Calculated properties

compound & symmetry & theory & average DOS within approximately ±0.2 eV of the Fermi level [states/eV per atom] \\
\hline
AgAl₆CuNi₂ & P3m1, trigonal & HSE06 & 0.157 \\